| Formula | Space group | Case | Method | Remark | Result |
|---|---|---|---|---|---|
| baddeleyite-type hafnium dioxide | - | point defect Pb_Hf, charge -1, spin 1/2, about C1 symmetry, nucleus: O with 2 Hf at 1.99 to 2.08 Å and 1 Pb at 2.16 Å, 2.16 Å from the atom with the most spin | DD-PBE0 on HSE06 geometries | this charge is never the stable one | Fermi contact hyperfine coupling a_iso of ¹⁷O -60.5 MHz; uniaxial hyperfine constant b of the oxygen-17 nucleus (A∥ = a + 2b) -16.3 MHz; ¹⁷O CQ -1.94 MHz; integrated spin magnetization in the atom's Voronoi volume 0.097 electrons |
| quartz (silicon dioxide) | No. 154 | Ge_Si-Cu_i pair, charge 0, spin 1/2, about C1 symmetry, nucleus: O with 1 Si at 1.60 Å and 1 Ge at 1.77 Å, 3.44 Å from the atom with the most spin | DD-PBE0 on HSE06 geometries | this charge is never the stable one | Fermi contact hyperfine coupling a_iso of ¹⁷O -26.7 MHz; uniaxial hyperfine constant b of the oxygen-17 nucleus (A∥ = a + 2b) -6.82 MHz; ¹⁷O CQ -6.09 MHz; integrated spin magnetization in the atom's Voronoi volume 0.038 electrons |
| rutile stannic oxide | - | point defect Mn_Sn, charge -1, spin 2, about C2h symmetry, nucleus: O with 1 Mn at 1.95 Å and 2 Sn at 2.07 to 2.08 Å, 1.95 Å from the atom with the most spin, mean of 2 alike | r2SCAN on HSE06 geometries | in a test radical the isotropic part was over 25% off the all-electron value | Fermi contact hyperfine coupling a_iso of ¹⁷O 0.93 MHz; uniaxial hyperfine constant b of the oxygen-17 nucleus (A∥ = a + 2b) 1.96 MHz |
| m-zirconium oxide | - | Ca_Zr-V_O pair, charge +1, spin 1/2, on the O site with 3 Zr at a mean 2.09 Å, about C1 symmetry, nucleus: O with 2 Zr at 1.98 to 2.08 Å and 1 Ca at 2.27 Å, 2.83 Å from the atom with the most spin | r2SCAN on HSE06 geometries | this charge is never the stable one; in a test radical the isotropic part was over 25% off the all-electron value | Fermi contact hyperfine coupling a_iso of ¹⁷O -9.12 MHz; uniaxial hyperfine constant b of the oxygen-17 nucleus (A∥ = a + 2b) -8.23 MHz |